Computed values

r2SCAN+rVV10 run on vacuum-separated Hf0.5Zr0.5O2 (001) slab containing 6 cation layers and constructed from the monoclinic structure (space group P21/c), cations ordered in alternating Hf and Zr planes, 3 H2O per surface, in-plane cell area 27 Å² (remark: not checked against measurements) finished: surface stress f along the 5.11 Å cell axis (f > 0 for tension) = -0.12 N/m, τ⊥ (surface stress normal to the 5.11 Å cell edge, tension positive) = -2.26 N/m, magnitude of the shear component of the surface stress along the 5.11 Å axis = 0.10 N/m